## hcp Ag (P63/mmc, hexagonal)
GFN1-xTB (tight binding) results
lowest optical phonon at the zone centre (negative if imaginary): 65.93 cm⁻¹

## Ca3SiO (Pm-3m)
PET-MAD-S 1.6 (machine-learned potential) results
lowest optical phonon at the zone centre (negative if imaginary): 131.7 cm⁻¹

## ordered In0.5Ga0.5N (P3m1, trigonal), +2% biaxial (0001) strain at constant perpendicular cell length
GFN1-xTB (tight binding) results
lowest optical phonon at the zone centre (negative if imaginary): 79.83 cm⁻¹

## BIn5N6 (Pmm2, orthorhombic)
MACE-MPA-0 (machine-learned potential) results
lowest optical phonon at the zone centre (negative if imaginary): -512.6 cm⁻¹

## ordered Cd0.75Hg0.25S0.75Se0.25 (Pm, monoclinic)
SevenNet-l3i5 (machine-learned potential) results
lowest optical phonon at the zone centre (negative if imaginary): 27.14 cm⁻¹

## ordered In0.5Al1.5O3 (R3, rhombohedral)
MACE-MPA-0+D3(BJ) (machine-learned potential) results
lowest optical phonon at the zone centre (negative if imaginary): 170.1 cm⁻¹

## SiTh (P63/mmc, hexagonal)
PBEsol results
lowest optical phonon at the zone centre (negative if imaginary): 44.65 cm⁻¹

## As3Ga2In (I-4m2, tetragonal), +2.4% biaxial (001) strain at constant perpendicular cell length
PBEsol results
lowest optical phonon at the zone centre (negative if imaginary): 57.76 cm⁻¹